DFT results

Task: estimate the ωB97X-D3(BJ) result for gaseous VBr⁺ (quartet, cation of: vanadium monobromide).
Answer: vanadium–bromine distance 2.269 angstrom

Task: estimate the ωB97X-D3(BJ) result for gaseous VBr3⁻ (quartet, anion of: vanadium tribromide).
Answer: distance from central V to ligand Br 2.449 angstrom and Br–V–Br angle 118 degrees